| Formula | Space group | Case | Theory | Remark | ΔE_sub [eV] |
|---|---|---|---|---|---|
| monoclinic Hf4Nb2Al3C3 | C2/c | Zn_{Al} (site 2 of 2), 1 in every 6 substituted | PET-OMAD-S (machine-learned potential) | - | 0.52 |
| L12 VCo3 | - | Zr_{V}, 1 in every 8 substituted | optB88-vdW | doubtful: it includes the strain energy of another functional's geometry | 0.20 |
| sudovikovite (platinum diselenide) | - | Bi_{Pt}, 1 in every 9 substituted | r2SCAN+rVV10 | doubtful: it includes the strain energy of another functional's geometry | 1.35 |
| triclinic V3GaO8 | P1 | Se_{O} (site 6 of 8), 1 in every 24 substituted | DFT (PBEsol) | - | 4.84 |
| cubic Ti3In | Pm-3m | Ge_{In}, 1 in every 8 substituted | r2SCAN meta-GGA | - | -0.87 |
| tetragonal ScIn | P4/mmm | Hf_{Sc}, 1 in every 16 substituted | r2SCAN+rVV10 | - | 0.76 |
| monoclinic SnGe4 | Cm | In_{Sn} (site 1 of 2), 1 in every 6 substituted | HSE06 hybrid DFT | - | 0.48 |
| six-layer hexagonal barium ruthenate | - | Se_{O} (site 2 of 2), 1 in every 18 substituted | MS0 | doubtful: it includes the strain energy of another functional's geometry | 4.27 |
| BaYAgS2Se | Cmcm | As substituting for Se, 1 in 6 | vdW-DF2 | doubtful: it includes the strain energy of another functional's geometry | 2.14 |
| Ca4InSb | P4/mmm | P substituting for Sb, 1 in 4 | HSE06 hybrid DFT | - | 0.32 |
| orthorhombic K2LiSb | Cmcm | Na_{Li}, 1 in every 8 substituted | r2SCAN+rVV10 | - | 0.44 |
| L12 MnNi3 | Pm-3m | vanadium atom occupying a Ni lattice site, 1 in every 24 substituted | r2SCAN meta-GGA | doubtful | 0.10 |
| orthorhombic Mg2LaPd | Cmcm | Al_{Mg}, 1 in every 12 substituted | r2SCAN meta-GGA | - | -0.49 |
| trigonal TaNb2N3 | P-3m1 | Zr_{Nb} (site 1 of 2), 1 in every 16 substituted | PET-OMat-S (machine-learned potential) | - | -1.42 |
| orthorhombic CdHg6SeTe6 | Imm2 | Tl_{Hg} (site 1 of 3), 1 in every 12 substituted | SevenNet-l3i5 (machine-learned potential) | - | 0.05 |
| triclinic Ga8TeSe3S4 | P1 | Br_{Se} (site 2 of 3), 1 in every 6 substituted | r2SCAN+D4+SOC | doubtful: it includes the strain energy of another functional's geometry | 1.15 |
| tetragonal La2Pd2Pb | P4/mbm | Au_{Pd}, 1 in every 12 substituted | PET-OMat-S (machine-learned potential) | - | -0.01 |
| trigonal MgCd3Hg2Te6 | P3m1 | Ag_{Cd} (site 1 of 3), 1 in every 9 substituted | HSE06 hybrid DFT | - | 1.55 |
| trigonal Pt2In3 | P-3m1 | As_{Pt}, 1 in every 12 substituted | rMS-RPBEl | doubtful: it includes the strain energy of another functional's geometry | 2.15 |
| monoclinic YNiAu | P21/c | Ag_{Au}, 1 in every 8 substituted | r2SCAN meta-GGA | - | 0.88 |
| Zr3Sn | Pm-3m | In substituting for Sn, 1 in 8 | HSE06 hybrid DFT | - | 0.52 |
| graphite (carbon) | P63/mmc | S_{C} (site 1 of 2), 1 in every 48 substituted | r2SCAN+rVV10 | doubtful: the cell's symmetry or starting geometry may have kept it from a lower structure | 5.40 |
| Pt3Ni5Ge3Si5 | Cm | Ag substituting for Ni (next to 3 Ge, 3 Ni, 1 Pt and 3 Si), 1 in 10 | DFT (PBEsol) | - | 2.12 |
| trigonal MoMnGaC | P-3m1 | Cd_{Ga}, 1 in every 8 substituted | DFT (PBEsol) | - | 0.99 |